4H-silicon carbide, aluminum-vacancy pair (Al_Si–V_C), 4H polytype, charge -2, spin 1/2, on the hexagonal site of Si and the quasi-cubic site of C, about Cs symmetry, nucleus: C with 4 Si at 1.85 to 1.90 Å, 1.9 Å from the atom with the most spin, mean of 2 alike by DFT-HSE06 -> ¹³C hyperfine A-tensor eigenvalue closest to zero 3.90 MHz, middle principal component of the carbon-13 HFC tensor (ordered by magnitude) 4.28 MHz, ¹³C hyperfine tensor eigenvalue with the largest absolute value 9.04 MHz, part of the ¹³C hyperfine constant a_iso due to core-electron spin polarization -1.08 MHz